Calculated properties

HSE gives Cd2Zn2Hg2S3Se3 [Cm, monoclinic] a strong-absorption onset (α = 10 μm⁻¹) of 2.843 eV, a n at 193 nm of 2.853 and an optical constant k at λ = 193 nm of 1.618.